| formula | case | theory | remark | oxygen-17 quadrupolar coupling C_Q [MHz] |
|---|---|---|---|---|
| InGaZnO4 (amorphous) | O atom (bonded to 2 In, 1 Ga and 1 Zn; 3.21 Å from the defect) at interstitial H (charge -1; as a hydroxyl; nearest metals Ga at 2.4 Å, Ga at 2.5 Å, Ga at 2.7 Å, In at 2.8 Å and Ga at 2.9 Å) | HSE06 on r²SCAN geometries | such values missed their lab check; a learned potential made the glass; it may ionize in a larger cell; metals trap two of the electrons, and in HSE06 such forms are almost never as stable as charge +1; the sign means little, as η is near 1 | 2.19 |